Calculated properties

| crystal | space group | system | theory | remark | result |
|---|---|---|---|---|---|
| a-InGaZnO (In:Ga:Zn = 1:3:2) | - | Ga atom (bonded to 5 O; 1.99 Å from the defect) at an O vacancy holding one H (charge -1; as H on metal; the missing O was bonded to 1 Ga and 3 Zn; nearest metals Ga at 1.6 Å, Zn at 1.6 Å, Ga at 2.0 Å, Ga at 3.2 Å and Ga at 3.3 Å) | HSE06 on r2SCAN geometries | such values missed their lab check; a learned potential made the glass; it may ionize in a larger cell; metals trap two of the electrons, and in HSE06 such forms are almost never as stable as charge +1 | ⁷¹Ga quadrupole coupling constant (C_Q) -16.0 MHz |
| one Au atom on suspended single-layer 1H-WSe₂ with two adjacent Se2 double vacancies, each an empty column | - | - | RPBE on r2SCAN+rVV10 geometries | not checked against measurements; leaving the opening costs more | penetration barrier through the sheet from the landing site 1.61 eV |
| orthorhombic palladium monosilicide | - | after r2SCAN structural relaxation, unit cell with b < a < c | PBEsol + Boltzmann transport with a constant mean free path | the same calculation in r2SCAN missed its lab check | ordinary low-field Hall coefficient RH for B ∥ a at 295 K (negative for electrons) 0.506 ×10⁻¹⁰ m³/C; initial slope dρ_H/dB of the ordinary Hall resistivity for B ∥ b at 295 K (negative if electron-like) -3.58 ×10⁻¹⁰ m³/C; low-field ordinary Hall coefficient RH at 295 K for B ∥ c 0.162 ×10⁻¹⁰ m³/C; low-field ordinary Hall constant at 295 K, averaged over field directions (positive if hole-like) -0.970 ×10⁻¹⁰ m³/C |
| zinc-blende GaAs | F-43m | interstitial W | G0W0 from r2SCAN + r2SCAN relaxation energies | a lower state may be missing; spin-orbit coupling matters here, and is left out; less sure for a partly filled d or f shell; not converged with the cell's size; not checked against measurements | trap level Et − Ev (+/0) 0.91 eV |